First-principles data

## La2RhPdAs2O2 [P-4m2]
DFT-r2SCAN results
volume: 18.6 Å³/atom

## NaBiGe2Cl8 [P-1]
r2SCAN+rVV10 results
volume: 27.3 Å³/atom

## Ca2La3Pt2 [C2/m]
DFT-r2SCAN results
volume: 31.8 Å³/atom

## MgGaRhO4 [P4122]
DFT-r2SCAN results
volume: 10.4 Å³/atom

## Y2ScAs3 [I4/mmm]
DFT-r2SCAN results
volume: 23.4 Å³/atom

## Mn2Ti3Sb(PO4)6 [R3]
r2SCAN+U results
volume: 12.6 Å³/atom

## FeTh2Se5 [C2/c]
DFT-r2SCAN results
volume: 24.7 Å³/atom

## Li4Ni3Sn3Nb2O16 [Cm]
r2SCAN+U results
volume: 11.0 Å³/atom

## Ni2CrTe3 [P21/m]
r2SCAN+rVV10 results
volume: 22.0 Å³/atom

## AgZn3Ga3 [P63/m]
DFT-r2SCAN results
volume: 16.4 Å³/atom

## TiPtCuAu [I-4m2]
DFT-r2SCAN results
volume: 14.8 Å³/atom

## LaSbO3 [R3m]
DFT-r2SCAN results
volume: 20.7 Å³/atom

## In2CrF6 [C2/m]
r2SCAN+U+rVV10 results
volume: 14.3 Å³/atom

## Ca3Ni8Zn [R3m]
DFT-r2SCAN results
volume: 14.2 Å³/atom

## FeNi2Zn [Cmmm]
DFT-r2SCAN results
volume: 11.5 Å³/atom

## Ti12PdAl3 [P4/mmm]
DFT-r2SCAN results
volume: 16.5 Å³/atom

## Sr2Rh3CuSb4 [P-4m2]
DFT-r2SCAN results
volume: 22.2 Å³/atom

## Hf3CoIr2 [Cmmm]
DFT-r2SCAN results
volume: 17.0 Å³/atom

## Pd2AuSb [Fm-3m]
DFT-r2SCAN results
volume: 17.3 Å³/atom

## CaPdGa2Ge [Imm2]
DFT-r2SCAN results
volume: 18.8 Å³/atom

## AgSnNb2S4 [P-3m1]
DFT-r2SCAN results
volume: 20.1 Å³/atom

## LaIrPdAs2 [P4/nmm]
DFT-r2SCAN results
volume: 19.2 Å³/atom

## Ca3Er2PuN6 [C2/m]
DFT-r2SCAN results
volume: 14.3 Å³/atom

## InTa3O9 [Pnma]
DFT-r2SCAN results
volume: 11.3 Å³/atom